compound; space group; functional; result
CuSi2P3; Imm2; r²SCAN; "P rms displacement from equilibrium along a, ⟨u_a²⟩^(1/2), at 298 K 0.079 angstrom; root mean square displacement (RMSD) of P along the crystallographic b axis at 298 K 0.074 angstrom; r.m.s. amplitude of thermal vibration of P along the c-axis at T = 298 K 0.076 angstrom"
YWN₃; Pm; r²SCAN; "N rms displacement from equilibrium along a, ⟨u_a²⟩^(1/2), at 298 K 0.089 angstrom; root mean square displacement (RMSD) of N along the crystallographic b axis at 298 K 0.070 angstrom; r.m.s. amplitude of thermal vibration of N along the c-axis at T = 298 K 0.080 angstrom"
SrVTeO₆; P312; r²SCAN; "r.m.s. amplitude of thermal vibration of O along the c-axis at T = 298 K 0.096 angstrom; u_rms of O perpendicular to c at 298 K 0.090 angstrom"
CdBeTe₂; Cm; r2SCAN+rVV10; "Cd rms displacement from equilibrium along a, ⟨u_a²⟩^(1/2), at 298 K 0.136 angstrom; root mean square displacement (RMSD) of Cd along the crystallographic b axis at 298 K 0.139 angstrom; r.m.s. amplitude of thermal vibration of Cd along the c-axis at T = 298 K 0.123 angstrom; Be rms displacement from equilibrium along a, ⟨u_a²⟩^(1/2), at 298 K 0.113 angstrom; root mean square displacement (RMSD) of Be along the crystallographic b axis at 298 K 0.120 angstrom; r.m.s. amplitude of thermal vibration of Be along the c-axis at T = 298 K 0.118 angstrom"